Simulation summary

formula  space group  method  root mean square Fermi speed [×10⁶ m/s]  coupling weighted logarithmic mean phonon energy [meV]  coupling weighted root mean square phonon energy [meV]  lambda times mean square phonon energy [meV²]  phonon energy below which half of lambda lies [meV]  highest phonon energy [meV]
MoIr$_3$  P6$_3$/mmc  PBEsol + SOC  0.49  19  20  150  19  32
LaY$_2$Ni$_4$Al$_2$  C2/m  r2SCAN  0.31  14  18  130  15  43
SmCuSb$_2$  P4/nmm  r2SCAN  0.86  9.7  12  61  12  22
YNiGa  Pnma  r2SCAN  0.38  12  14  110  12  27